Within r2SCAN ΔSCF, In-Zn-O in the amorphous phase (In:Zn at. ratio 1:5) (defect-free) (remark: such values missed their lab check; a learned potential made the glass) is found to have a shift of the mean BE(O 1s) − BE(Zn 2p) versus crystalline ZnO, maximum over 6 quenched samples of -0.37 eV and a sample-to-sample variation (1σ) of the shift in the average O 1s minus Zn 2p binding-energy separation for 6 quenched samples of 0.07 eV.